First-principles data

formula, case, theory, remark, result
"breaking of the Zn-S bond in a cluster model of ZnS, Zn(OH)(H2O)2-SH, on reaction with HCl in the aqueous phase", "pathway with the new ligand coordinating to the metal first, 3 additional explicit waters, preformed etchant complex at 1 mol/L", ωB97M-V/C-PCM//B3LYP-D4, "this method missed its lab check; the metal has fewer neighbors than in many solids, so may react far more easily than its film; the metal may hold too few waters; ωB97M-V's barriers on metals are below measured ones", "Gibbs energy barrier at 25 °C (largest rise from the reactants or any minimum reached first) 59.0 kJ/mol; log10 of the Eyring rate per bond in s⁻¹ (25 °C, 1 mol/L of preassociated etchant) 2.5"
aqueous oxidation of the Si-Si bond of SiH(OH)-SiH2 in the ring SiH(OH)(SiH2)5 (a cluster model of amorphous silicon) by H2O2, "1 M etchant, +3 explicit H2O, multi-step oxidation", LC-ωPBE-D3(BJ)/SMD//B3LYP-D4, this method missed its lab check, "Gibbs energy barrier at 25 °C (largest rise from the reactants or any minimum reached first) 106.1 kJ/mol; log10 of the Eyring rate per bond in s⁻¹ (25 °C, 1 mol/L of etchant) -5.8"
aqueous oxidation of the Si-Si bond of SiH(OH)-SiH2 in the ring SiH(OH)(SiH2)3 (a cluster model of amorphous silicon) by HO2⁻, "1 M etchant, +3 explicit H2O, multi-step oxidation", DLPNO-CCSD(T)/CBS//B3LYP-D4 plus ωB97M-V/SMD solvation, this method missed its lab check, "Gibbs energy barrier at 25 °C (largest rise from the reactants or any minimum reached first, even off the path) 29.1 kJ/mol; log10 of the Eyring rate per bond in s⁻¹ (25 °C, 1 mol/L of etchant) 7.7"
"breaking of the Si-Ge bond in a cluster model of SiGe, Si(GeH3)(OH)2-GeH3, on reaction with HF in the aqueous phase", "no further explicit waters, etchant at 1 mol/L, an alternative to the lowest path found, dissociative path", ωB97M-V/SMD//B3LYP-D4, this method missed its lab check; ωB97M-V's barriers for Ge and SiGe are far above those from measured etch rates, Gibbs energy barrier at 25 °C (largest rise from the reactants or any minimum reached first) 169.5 kJ/mol
splitting of the silicon model compound Si(OH)3-SiH2SiH3 at the Si-Si bond by the HF2⁻ anion in water, "microsolvated by 3 extra waters, 1 mol/L etchant, associative route, not the most favorable path found", PBE0-D3(BJ)/SMD//B3LYP-D4, this method missed its lab check, Gibbs energy barrier at 25 °C (largest rise from the reactants or any minimum reached first) 55.4 kJ/mol
"aqueous Si(OH)2F-OSiH3 + H3PO4 + H3O⁺ reaction (Si–O cleavage, SiO2 cluster model)", "3 extra explicit H2O, [preassociated etchant] = 1 M, associative alternative to the lowest-energy path found", ωB97M-V/C-PCM//B3LYP-D4, this method missed its lab check, Gibbs energy barrier at 25 °C (largest rise from the reactants or any minimum reached first) 92.0 kJ/mol
aqueous-phase Si–N bond cleavage by H2O in the silicon nitride model cluster Si(OH)3-NHSiH3, "neat H₂O, 6 added explicit H₂O, associative route other than the lowest-lying one located", LC-ωPBE-D3(BJ)/SMD//B3LYP-D4, this method missed its lab check; ωB97M-V's Si-N barriers are far below those from measured etch rates, Gibbs energy barrier at 25 °C (largest rise from the reactants or any minimum reached first) 69.8 kJ/mol
Al–N bond cleavage in AlF2(H2O)-NHAl(OH)2(H2O) (a cluster model of AlN) by F⁻ in aqueous solution, "3 additional explicit H₂O, etchant at 1 mol L⁻¹, path starting with binding of the new group at the metal center", ωB97M-V/SMD//B3LYP-D4, "this method missed its lab check; the metal has fewer neighbors than in many solids, so may react far more easily than its film; the metal may hold too few waters; ωB97M-V's barriers on metals are below measured ones; forms with a further bridge, which can be much lower, were left out", "Gibbs energy barrier at 25 °C (largest rise from the reactants or any minimum reached first) 49.7 kJ/mol; log10 of the Eyring rate per bond in s⁻¹ (25 °C, 1 mol/L of etchant) 4.1"
"aqueous Si(OSiH3)(OH)2-OSiH3 + HF2⁻ reaction (Si–O cleavage, SiO2 cluster model)", "without additional explicit water molecules, etchant 1 mol L⁻¹, associative route", ωB97M-V/SMD//B3LYP-D4, this method missed its lab check; with so few waters the barrier may be far off, "Gibbs energy barrier at 25 °C (largest rise from the reactants or any minimum reached first) 36.7 kJ/mol; log10 of the Eyring rate per bond in s⁻¹ (25 °C, 1 mol/L of etchant) 6.4; log10 of the second-order Eyring rate constant per bond in L mol⁻¹ s⁻¹ (25 °C, dilute limit) 7.3"
aqueous cleavage of the Sn-O bond of Sn(OH)3-OSn(OH)2CH3 (a cluster model of a tin-oxo resist) by HF with H3O⁺, "pathway via initial coordination of the entering group to the metal, an alternative to the lowest one located, 3 additional explicit waters, preassembled etchant at 1 mol/L", ωB97M-V/SMD//B3LYP-D4, "this method missed its lab check; the metal has fewer neighbors than in many solids, so may react far more easily than its film; the metal may hold too few waters; ωB97M-V's barriers on metals are below measured ones; forms with a further bridge, which can be much lower, were left out", Gibbs energy barrier at 25 °C (largest rise from the reactants or any minimum reached first) 48.3 kJ/mol
Si–O bond cleavage at Si(OH)2-O in the Si(OH)2O(SiH2O) ring (a cluster model of strained SiO2) by H3PO4 in aqueous solution, "associative pathway, 3 additional explicit waters, etchant concentration 1 mol/L", PBE0-D3(BJ)/SMD//B3LYP-D4, this method missed its lab check, "Gibbs energy barrier at 25 °C (largest rise from the reactants or any minimum reached first) 21.1 kJ/mol; log10 of the Eyring rate per bond in s⁻¹ (25 °C, 1 mol/L of etchant) 9.1"
NH3-promoted aqueous-phase hydrolysis of the Ge-Si linkage in the Ge(SiH3)2(OH)-SiH3 cluster representing SiGe, "associative pathway, 3 additional explicit waters, etchant concentration 1 mol/L", ωB97M-V/SMD//B3LYP-D4, this method missed its lab check; ωB97M-V's barriers for Ge and SiGe are far above those from measured etch rates, "Gibbs energy barrier at 25 °C (largest rise from the reactants or any minimum reached first) 126.1 kJ/mol; log10 of the Eyring rate per bond in s⁻¹ (25 °C, 1 mol/L of etchant) -9.3; log10 of the second-order Eyring rate constant per bond in L mol⁻¹ s⁻¹ (25 °C, dilute limit) -9.3"
aqueous wet-etch step in which water breaks the Si-Br bond of the post-halogen-etch silicon model cluster Si(SiH3)3-Br, "neat H₂O, associative path, 6 added explicit H₂O", r2SCAN-D4/SMD//B3LYP-D4, "this method missed its lab check; rough, as its top isn't a saddle", "Gibbs energy barrier at 25 °C (largest rise from the reactants or any minimum reached first) 27.3 kJ/mol; log10 of the Eyring rate per bond in s⁻¹ (25 °C, in pure water) 8.0"
"Si-Si bond of SiHF-Si on an edge of an H-terminated ten-atom silicon cluster (a (100) surface model), oxidized by H2O2 in the presence of HF in water", "3 extra explicit H2O, preassociated etchant at 1 mol/L, multistep oxidation", ωB97M-V/C-PCM//B3LYP-D4, this method missed its lab check, "Gibbs energy barrier at 25 °C (largest rise from the reactants or any minimum reached first) 82.7 kJ/mol; log10 of the Eyring rate per bond in s⁻¹ (25 °C, 1 mol/L of preassociated etchant) -1.7"
aqueous-phase Si-N cleavage by HF + H3PO4 in Si(NH2)(OH)2-NHSiH3 (SiN cluster model), "3 extra explicit H2O, [preassociated etchant] = 1 M, associative alternative to the lowest-energy path found", r2SCAN-D4/SMD//B3LYP-D4, "this method missed its lab check; rough, as a constrained structure stands in for a saddle; ωB97M-V's Si-N barriers are far below those from measured etch rates", Gibbs energy barrier at 25 °C (largest rise from the reactants or any minimum reached first) 29.1 kJ/mol
H3PO4-promoted aqueous-phase hydrolysis of the Si-O linkage in the Si(OH)3-OSi(OH)2F cluster representing SiO2, "associative pathway, 3 additional explicit waters, etchant concentration 1 mol/L", ωB97M-V/C-PCM//B3LYP-D4, this method missed its lab check, "Gibbs energy barrier at 25 °C (largest rise from the reactants or any minimum reached first) 65.4 kJ/mol; log10 of the Eyring rate per bond in s⁻¹ (25 °C, 1 mol/L of etchant) 1.3"
aqueous cleavage of the Ge-O bond of Ge(GeH3)(OH)2-OGeH3 (a cluster model of germanium's native oxide) by acid hydrolysis with H3O⁺, "associative pathway, 3 additional explicit waters, etchant concentration 1 mol/L", ωB97M-V/C-PCM//B3LYP-D4, "this method missed its lab check; probably too high, as the hydronium must stay beside the bond", "Gibbs energy barrier at 25 °C (largest rise from the reactants or any minimum reached first) 43.8 kJ/mol; log10 of the Eyring rate per bond in s⁻¹ (25 °C, 1 mol/L of etchant) 5.1"
"Ge-H bond cleavage in Ge(SiH3)3-H, a SiGe cluster model, by aqueous acid hydrolysis with H3O⁺", "adduct-free direct pathway, 1 M etchant, 3 added explicit waters", ωB97M-V/C-PCM//B3LYP-D4, this method missed its lab check; ωB97M-V's barriers for Ge and SiGe are far above those from measured etch rates, "Gibbs energy barrier at 25 °C (largest rise from the reactants or any minimum reached first) 152.8 kJ/mol; log10 of the Eyring rate per bond in s⁻¹ (25 °C, 1 mol/L of etchant) -14.0"
aqueous cleavage of the B-O bond of B(OH)2-OPO(OH)2 (a cluster model of borophosphosilicate glass) by H3PO4, "associative pathway, 3 additional explicit waters, etchant concentration 1 mol/L", ωB97M-V/SMD//B3LYP-D4, this method missed its lab check; a lower path may exist, "Gibbs energy barrier at 25 °C (largest rise from the reactants or any minimum reached first) 19.7 kJ/mol; log10 of the Eyring rate per bond in s⁻¹ (25 °C, 1 mol/L of etchant) 9.3"
the aqueous cleavage of the Si-Si bond of Si(SiH3)2F-SiH3 (a cluster model of silicon) by water (helped by NH3), "3 further explicit waters, etchant at 1 mol/L, an alternative to the lowest path found, associative path", LC-ωPBE-D3(BJ)/SMD//B3LYP-D4, this method missed its lab check, Gibbs energy barrier at 25 °C (largest rise from the reactants or any minimum reached first) 70.3 kJ/mol
bond-breaking attack by two HF on the Si–C bond of the low-k SiOCH model cluster Si(OH)2F–CH3 in water, "3 extra explicit H2O, [preassociated etchant] = 1 M, associative alternative to the lowest-energy path found", r2SCAN-D4/SMD//B3LYP-D4, this method missed its lab check, Gibbs energy barrier at 25 °C (largest rise from the reactants or any minimum reached first) 134.6 kJ/mol
"aqueous Zr(OH)3-OZr(OH)3 + HF2⁻ reaction (Zr–O cleavage, ZrO2 cluster model)", "2 additional explicit H₂O, etchant at 1 mol L⁻¹, path starting with binding of the new group at the metal center", PBE0-D3(BJ)/SMD//B3LYP-D4, "this method missed its lab check; the metal has fewer neighbors than in many solids, so may react far more easily than its film; the metal may hold too few waters; ωB97M-V's barriers on metals are below measured ones; forms with a further bridge, which can be much lower, were left out", "Gibbs energy barrier at 25 °C (largest rise from the reactants or any minimum reached first) 52.2 kJ/mol; log10 of the Eyring rate per bond in s⁻¹ (25 °C, 1 mol/L of etchant) 3.6"
the aqueous oxidation of the Ge-H bond of GeH2(SiH3)-H (a cluster model of SiGe) by H2O2 with F⁻, "3 further explicit waters, etchant at 1 mol/L, its parts already together, one-step oxidation", ωB97M-V/SMD//B3LYP-D4, "this method missed its lab check; B3LYP-D4 and ωB97M-V disagree, so the saddle may be misplaced; probably too high, as this functional overestimates saddles with a long O-O bond; ωB97M-V's barriers for Ge and SiGe are far above those from measured etch rates", "Gibbs energy barrier at 25 °C (largest rise from the reactants or any minimum reached first) 164.9 kJ/mol; log10 of the Eyring rate per bond in s⁻¹ (25 °C, 1 mol/L of preassociated etchant) -16.1"
the aqueous cleavage of the Ge-H bond of GeH3-H by NH2O⁻, "3 further explicit waters, etchant at 1 mol/L, an alternative to the lowest path found, direct path with no adduct", ωB97M-V/SMD//B3LYP-D4, this method missed its lab check; ωB97M-V's barriers for Ge and SiGe are far above those from measured etch rates, Gibbs energy barrier at 25 °C (largest rise from the reactants or any minimum reached first) 129.0 kJ/mol